{"formula": "PdYbGe2", "sg": "Immm", "xc": "r²SCAN", "R at λ = 450 nm [%]": 48, "R at λ = 550 nm [%]": 52, "R at λ = 633 nm [%]": 54, "R at λ = 650 nm [%]": 54}